Computed values

RuSi in Pm-3m, Si migration by the vacancy mechanism, self-diffusion, rich limits set by the pure elements or spontaneous vacancies, ignoring other compounds by optB86b-vdW on r2SCAN geometries (remark: the same calculation in r2SCAN missed its lab check; diffusion in real samples may be far faster) => E_a for diffusion, equilibrium c_v, Ru-rich 1.76 eV, E_a for diffusion, equilibrium c_v, Si-rich 2.36 eV
Ni2Si in Pnma, Os migration by the vacancy mechanism, on Ni's site, paired with a vacancy of Ni, axes b < a < c, rich limits set by the pure elements or spontaneous vacancies, ignoring other compounds by r²SCAN (remark: this method missed its lab check; diffusion in real samples may be far faster) => E_a for diffusion, equilibrium c_v, Ni-rich 2.72 eV, E_a for diffusion, equilibrium c_v, Si-rich 1.93 eV